When BaYFe2O5 in P4/mmm is calculated with r²SCAN+U, the percent change of axes for 1 percent of volume (a) is 0.23 and the percent change of axes for 1 percent of volume (c) is 0.54. When Hf5GaSn3 in P63/mcm is calculated with DFT (r2SCAN), the percent change of axes for 1 percent of volume (a) is 0.33 and the percent change of axes for 1 percent of volume (c) is 0.34. We ran DFT (r2SCAN) on Cu2 O2 Se2 Sr2 Zn1 in No. 139 and found that its percent change of axes for 1 percent of volume (a) is 0.21 and its percent change of axes for 1 percent of volume (c) is 0.58. We ran r²SCAN+rVV10 on defect chalcopyrite zinc gallium telluride and found that its percent change of axes for 1 percent of volume (a) is 0.36 and its percent change of axes for 1 percent of volume (c) is 0.28. We ran DFT (r2SCAN) on Ag1 Au1 O4 Y2 in No. 187 and found that its percent change of axes for 1 percent of volume (a) is 0.42 and its percent change of axes for 1 percent of volume (c) is 0.15. When La4 N2 S3 in No. 58 is calculated with DFT (r2SCAN), the percent change of axes for 1 percent of volume (a) is 1.06, the percent change of axes for 1 percent of volume (b) is -0.07 and the percent change of axes for 1 percent of volume (c) is 0.01. When β-V2O(PO4) in No. 141 is calculated with r²SCAN+U (remark: In frozen waves, with the same functional and other k-points, the mode nearest to the one at 139i cm⁻¹ lies at 50i, so that frequency is doubtful; In frozen waves, with the same functional and other k-points, the mode nearest to the one at 231 cm⁻¹ lies at 216, so that frequency is doubtful), the percent change of axes for 1 percent of volume (a) is 0.24 and the percent change of axes for 1 percent of volume (c) is 0.51. We ran DFT (r2SCAN) on HfZrO4 (hafnium zirconate) in No. 65 and found that its percent change of axes for 1 percent of volume (a) is 0.39, its percent change of axes for 1 percent of volume (b) is 0.41 and its percent change of axes for 1 percent of volume (c) is 0.20. We ran DFT (r2SCAN) on Ba3Lu2O6 in I4/mmm and found that its percent change of axes for 1 percent of volume (a) is 0.29 and its percent change of axes for 1 percent of volume (c) is 0.41. When H4 Mg1 Rb2 in No. 62 is calculated with DFT (r2SCAN), the percent change of axes for 1 percent of volume (a) is 0.23, the percent change of axes for 1 percent of volume (b) is 0.38 and the percent change of axes for 1 percent of volume (c) is 0.38. We ran DFT (r2SCAN) on Ir3 Mg1 Si7 in No. 167 and found that its percent change of axes for 1 percent of volume (a) is 0.33 and its percent change of axes for 1 percent of volume (c) is 0.33. When beta-tungsten monoboride in No. 63 is calculated with DFT (r2SCAN), the percent change of axes for 1 percent of volume (a) is 0.35, the percent change of axes for 1 percent of volume (b) is 0.31 and the percent change of axes for 1 percent of volume (c) is 0.34. We ran DFT (r2SCAN) on P2 Ru2 Sr1 in No. 139 and found that its percent change of axes for 1 percent of volume (a) is 0.13 and its percent change of axes for 1 percent of volume (c) is 0.75. We ran DFT (r2SCAN) on BaCO3 in R3m and found that its percent change of axes for 1 percent of volume (a) is 0.00 and its percent change of axes for 1 percent of volume (c) is 1.00. We ran r²SCAN+rVV10 on 1T'-tantalum(IV) telluride and found that its percent change of axes for 1 percent of volume (a) is 0.55, its percent change of axes for 1 percent of volume (b) is 0.17 and its percent change of axes for 1 percent of volume (c) is 0.48. We ran DFT (r2SCAN) on S4 Si1 Sr2 in No. 11 and found that its percent change of axes for 1 percent of volume (a) is 0.36, its percent change of axes for 1 percent of volume (b) is 0.38 and its percent change of axes for 1 percent of volume (c) is 0.22. When CuAu-ordered CuAlSe2 in P-4m2 is calculated with r²SCAN+rVV10, the percent change of axes for 1 percent of volume (a) is 0.08 and the percent change of axes for 1 percent of volume (c) is 0.84. We ran DFT (r2SCAN) on Ba1 Cu1 O7 P2 in No. 2 and found that its percent change of axes for 1 percent of volume (a) is 0.10, its percent change of axes for 1 percent of volume (b) is 0.68 and its percent change of axes for 1 percent of volume (c) is 0.26. We ran r²SCAN+U on Ca1 Cr1 O7 P2 in No. 2 and found that its percent change of axes for 1 percent of volume (a) is 0.01, its percent change of axes for 1 percent of volume (b) is 0.24 and its percent change of axes for 1 percent of volume (c) is 0.71. When As2 Ba1 Pd2 in No. 123 is calculated with DFT (r2SCAN), the percent change of axes for 1 percent of volume (a) is 0.24 and the percent change of axes for 1 percent of volume (c) is 0.51. When infinite-layer SrFeO2 in P4/mmm is calculated with r²SCAN+U, the percent change of axes for 1 percent of volume (a) is 0.21 and the percent change of axes for 1 percent of volume (c) is 0.57. When Cs2KNiF6 in I4/mmm is calculated with r²SCAN+U, the percent change of axes for 1 percent of volume (a) is 0.32 and the percent change of axes for 1 percent of volume (c) is 0.35. We ran DFT (r2SCAN) on barium tetragermanate-type BaSi4O9 in No. 150 and found that its percent change of axes for 1 percent of volume (a) is 0.34 and its percent change of axes for 1 percent of volume (c) is 0.31. When Ag1 Ge1 Sc1 in No. 189 is calculated with DFT (r2SCAN), the percent change of axes for 1 percent of volume (a) is 0.33 and the percent change of axes for 1 percent of volume (c) is 0.33. When P2 S6 Sr2 in No. 14 is calculated with DFT (r2SCAN), the percent change of axes for 1 percent of volume (a) is 0.43, the percent change of axes for 1 percent of volume (b) is 0.35 and the percent change of axes for 1 percent of volume (c) is 0.26. When 4H-niobium(IV) selenide is calculated with r²SCAN+rVV10, the percent change of axes for 1 percent of volume (a) is 0.13 and the percent change of axes for 1 percent of volume (c) is 0.74. When Ba3 In4 O9 in No. 155 is calculated with DFT (r2SCAN), the percent change of axes for 1 percent of volume (a) is 0.34 and the percent change of axes for 1 percent of volume (c) is 0.33. When Au2 Ca1 Ge2 in No. 139 is calculated with DFT (r2SCAN), the percent change of axes for 1 percent of volume (a) is 0.42 and the percent change of axes for 1 percent of volume (c) is 0.16. We ran DFT (r2SCAN) on 2H-silver indium oxide and found that its percent change of axes for 1 percent of volume (a) is 0.43 and its percent change of axes for 1 percent of volume (c) is 0.15. When orthorhombic Bi2MoO6 is calculated with DFT (r2SCAN), the percent change of axes for 1 percent of volume (a) is 0.32, the percent change of axes for 1 percent of volume (b) is 0.26 and the percent change of axes for 1 percent of volume (c) is 0.42. When Cu3 S2 Se2 Ta1 in No. 35 is calculated with DFT (r2SCAN), the percent change of axes for 1 percent of volume (a) is 0.29, the percent change of axes for 1 percent of volume (b) is 0.37 and the percent change of axes for 1 percent of volume (c) is 0.34. When Ge2 Se1 Te1 in No. 166 is calculated with DFT (r2SCAN), the percent change of axes for 1 percent of volume (a) is 0.33 and the percent change of axes for 1 percent of volume (c) is 0.34.